Computed values

Task: estimate the DFT (r2SCAN) result for the orthorhombic Be4 Cu1 P5 Zn3(105) surface in Imm2.
Answer: γ_surf 0.53 J m⁻²

Task: estimate the r2SCAN+rVV10 result for the rhombohedral Mn4 Nb1 Sc1(101̄4) surface in R3m.
Answer: γ_surf 2.23 J m⁻²